Calculations on GeSiCSn (P3m1) with vdW-DF2 yield a DOS within ~0.2 eV of EF of 0.198 states/eV per atom.
With GFN1-xTB (tight binding), we obtain for monoclinic Co3Ni2Si10 (#12) (+1.2% biaxial strain in the (001) plane) an energy relative to the unstrained structure of 1.792 meV per atom and a direction-averaged in-plane stress σip (positive for tension) of 1.630 GPa.
With PBE, we obtain for LuCu6Al6 (Immm) (+1.6% biaxial strain in the (001) plane, other dimensions held) a DOS within ~0.4 eV of EF of 0.283 states/eV per atom, an energy relative to the unstrained structure of 5.822 meV per atom and a direction-averaged in-plane stress σip (positive for tension) of 4.010 GPa.
With rSCAN, we obtain for trigonal CdMgSe2 (#156) (remark: doubtful: it includes the strain energy of another functional's geometry) a formation energy of -1.11 eV/atom.